Calculated properties

Within r²SCAN, Zn2Ge3 (space group C2/m) is found to have an average DOS within approximately ±0.2 eV of the Fermi level of 0.366 states/eV per atom. Within MS-PBEl, IrCo2TiSi5 (space group P3m1) is found to have an average DOS within approximately ±0.2 eV of the Fermi level of 0.494 states/eV per atom. InLa2Te (space group R-3m) was studied in PBEsol, where its average DOS within approximately ±0.2 eV of the Fermi level equals 0.601 states/eV per atom, its mean carrier speed at the Fermi energy equals 3.853 10⁵ m/s, its isotropic shear modulus μ (Hill approximation) equals 20.89 GPa, its Young's modulus E in the Hill approximation equals 55.28 GPa, its c11 equals 78.15 GPa and its c12 equals 26.59 GPa. NiCoCaGe2 (space group I-4m2) was studied in PBEsol+SOC, where its average DOS within approximately ±0.2 eV of the Fermi level equals 0.655 states/eV per atom, its largest on-site spin moment equals 0.542 μ_B and its maximum absolute site-resolved orbital moment m_orb equals 0.043 μ_B.